Simulation summary

Compound  Symmetry  System  Method  Remark  Result
CdIn(110) slab  P4/nmm  4.5 Å film  PBEsol  -  mean nearest-neighbour (NN) spacing 3.088 Å; slab thickness between the outermost nuclei 2.696 Å; minimum nearest-neighbour distance 3.023 Å
PdNiGe(100) slab  P4/nmm  5.5 Å film  PBE  -  mean nearest-neighbour (NN) spacing 2.411 Å; slab thickness between the outermost nuclei 3.738 Å; minimum nearest-neighbour distance 2.354 Å
Ti4SiPd(11-20) slab  P-6m2  6.7 Å film  PBE  -  mean nearest-neighbour (NN) spacing 2.560 Å; slab thickness between the outermost nuclei 4.645 Å; minimum nearest-neighbour distance 2.516 Å
LaFeSi  -  (100)-oriented film, about 8 Å thick (on the ordered crystal's own axes), with Y for the outermost La  PBEsol  -  mean nearest-neighbour (NN) spacing 2.396 Å; geometric thickness (center to center of the outermost atoms) 5.859 Å; shortest interatomic distance between a substituted site and the remainder of the film 2.732 Å
LaZnSbO(100) slab  P4/nmm  6.3 Å film  r²SCAN  -  mean nearest-neighbour (NN) spacing 2.459 Å; slab thickness between the outermost nuclei 4.788 Å; minimum nearest-neighbour distance 2.248 Å
Bi2Te3  R-3m  free-standing 2D crystal, 1 layer  PBE+D3(BJ)  -  mean nearest-neighbour (NN) spacing 3.092 Å; geometric thickness (center to center of the outermost atoms) 7.579 Å; lattice constant a 4.344 Å
half-Heusler ScAuSn(110) slab  F-43m  4.5 Å film  PBEsol  -  mean nearest-neighbour (NN) spacing 2.687 Å; slab thickness between the outermost nuclei 2.499 Å; minimum nearest-neighbour distance 2.614 Å
GaAlP2(11-20) slab  R3m  5.8 Å film  PBE  -  mean nearest-neighbour (NN) spacing 2.357 Å; slab thickness between the outermost nuclei 4.306 Å; minimum nearest-neighbour distance 2.338 Å
AuCuSn2(010) slab  Imm2  5.3 Å film  PBE  -  mean nearest-neighbour (NN) spacing 2.691 Å; slab thickness between the outermost nuclei 4.881 Å; minimum nearest-neighbour distance 2.471 Å
Li9Al4(100) slab  P-1  13.0 Å film  PBE  -  mean nearest-neighbour (NN) spacing 2.700 Å; slab thickness between the outermost nuclei 12.83 Å; minimum nearest-neighbour distance 2.626 Å
MoSeTe  P-3m1  free-standing 2D crystal, 3 layers  PBE+D3(BJ)  -  mean nearest-neighbour (NN) spacing 2.597 Å; geometric thickness (center to center of the outermost atoms) 16.75 Å; mean layer spacing 6.628 Å
NaCl-type ScBi(001) slab  -  14.9 Å film  PBEsol  -  mean nearest-neighbour (NN) spacing 2.927 Å; slab thickness between the outermost nuclei 12.19 Å; minimum nearest-neighbour distance 2.866 Å
GeCo(110) slab  Pm-3m  8.3 Å film  PBE  -  mean nearest-neighbour (NN) spacing 2.450 Å; slab thickness between the outermost nuclei 6.482 Å; minimum nearest-neighbour distance 2.378 Å
strontianite (SrCO3)  -  (001) slab, 4.3 Å film  PBE  -  mean nearest-neighbour (NN) spacing 1.531 Å; slab thickness between the outermost nuclei 3.811 Å; minimum nearest-neighbour distance 1.296 Å
LiZnP  -  (110)-oriented film, about 14 Å thick, with Ag for the outermost Li  PBE  -  mean nearest-neighbour (NN) spacing 2.468 Å; geometric thickness (center to center of the outermost atoms) 12.73 Å; shortest interatomic distance between a substituted site and the remainder of the film 2.604 Å
BaAl4(100) slab  I4/mmm  13.7 Å film  PBE  -  mean nearest-neighbour (NN) spacing 2.858 Å; slab thickness between the outermost nuclei 11.65 Å; minimum nearest-neighbour distance 2.660 Å
Sb2InP3(11-20) slab  P-6m2  9.2 Å film  PBEsol  -  mean nearest-neighbour (NN) spacing 2.499 Å; slab thickness between the outermost nuclei 7.052 Å; minimum nearest-neighbour distance 2.356 Å
9R Li(11-20) slab  -  7.7 Å film  PBEsol  -  mean nearest-neighbour (NN) spacing 2.974 Å; slab thickness between the outermost nuclei 6.408 Å; minimum nearest-neighbour distance 2.955 Å
Al2PAs(010) slab  Cm  6.0 Å film  PBE  -  mean nearest-neighbour (NN) spacing 2.382 Å; slab thickness between the outermost nuclei 4.525 Å; minimum nearest-neighbour distance 2.333 Å
NiCu(11-20) slab  P-6m2  6.2 Å film  PBEsol  -  mean nearest-neighbour (NN) spacing 2.384 Å; slab thickness between the outermost nuclei 4.897 Å; minimum nearest-neighbour distance 2.327 Å
LiSbF2Br2  Pmn21  (100) surface, 7.8 Å film  PBEsol  -  mean nearest-neighbour (NN) spacing 2.196 Å; slab thickness between the outermost nuclei 6.938 Å; minimum nearest-neighbour distance 1.843 Å
TiCoNiAl(110) slab  P4mm  4.2 Å film  PBE  -  mean nearest-neighbour (NN) spacing 2.419 Å; slab thickness between the outermost nuclei 2.418 Å; minimum nearest-neighbour distance 2.357 Å
CoAgAl2(110) slab  P4/mmm  6.0 Å film  PBEsol  -  mean nearest-neighbour (NN) spacing 2.515 Å; slab thickness between the outermost nuclei 4.151 Å; minimum nearest-neighbour distance 2.375 Å
TaNbO5  P21/m  (010) surface, 5.7 Å film  PBEsol  -  mean nearest-neighbour (NN) spacing 1.874 Å; slab thickness between the outermost nuclei 5.162 Å; minimum nearest-neighbour distance 1.811 Å
GeSb2S2Te2  R3m  sheet, 2 layers  rev-vdW-DF2  -  mean nearest-neighbour (NN) spacing 2.829 Å; geometric thickness (center to center of the outermost atoms) 23.84 Å; mean layer spacing 13.36 Å
PbZnTe2  P63mc  free-standing 2D crystal, 1 layer  PBE+D3(BJ)  -  mean nearest-neighbour (NN) spacing 2.768 Å; geometric thickness (center to center of the outermost atoms) 5.221 Å; lattice constant a 4.327 Å
HfPtGe2  Pmn21  (100) surface, 7.7 Å film  PBE  -  mean nearest-neighbour (NN) spacing 2.616 Å; slab thickness between the outermost nuclei 6.202 Å; minimum nearest-neighbour distance 2.462 Å
GeSc2Te4(100) slab  I-4m2  8.9 Å film  PBE  -  mean nearest-neighbour (NN) spacing 2.812 Å; slab thickness between the outermost nuclei 6.943 Å; minimum nearest-neighbour distance 2.713 Å
FeCu4Al5(101) slab  P4/mmm  8.6 Å film  PBEsol  doubtful  mean nearest-neighbour (NN) spacing 2.475 Å; slab thickness between the outermost nuclei 7.757 Å; minimum nearest-neighbour distance 2.383 Å
WP2(100) slab  C2/m  3.7 Å film  PBEsol  -  mean nearest-neighbour (NN) spacing 2.421 Å; slab thickness between the outermost nuclei 1.911 Å; minimum nearest-neighbour distance 2.415 Å
B1 VC(001) slab  -  18.8 Å film  PBE  -  mean nearest-neighbour (NN) spacing 2.037 Å; slab thickness between the outermost nuclei 16.75 Å; minimum nearest-neighbour distance 1.934 Å
Sn2SeTe(11-20) slab  R-3m  8.6 Å film  PBEsol  -  mean nearest-neighbour (NN) spacing 2.822 Å; slab thickness between the outermost nuclei 6.638 Å; minimum nearest-neighbour distance 2.770 Å